DFT results

formula & symmetry & system & theory & surface formation energy [J/m^2] \\
\hline
LiCu$_{2}$S$_{2}$(10$\bar{1}$1) surface & P$\bar{3}$m1, No. 164 & - & r²SCAN & 0.35 \\
CdMn7O12 & Im-3 & (211) surface & r²SCAN & 1.26 \\
Sm2RhGe3 & P6/mmm & (10-11) surface & r²SCAN & 1.27 \\
Nb$_{3}$Mo$_{3}$SnSi(10$\bar{1}$0) surface & R3, No. 146 & - & r²SCAN & 2.45 \\
Pd$_{6}$B(110) surface & C2/c, No. 15 & - & PBEsol & 1.87 \\
La$_{2}$Pd$_{4}$Zn$_{5}$(010) surface & Fmmm, No. 69 & - & RPBE & 0.85 \\
LaAuBi$_{2}$(112) surface & P4/nmm, No. 129 & - & r2SCAN+rVV10 & 0.80 \\
Zr4BN2 & Cmcm & (012) surface & r²SCAN & 2.09 \\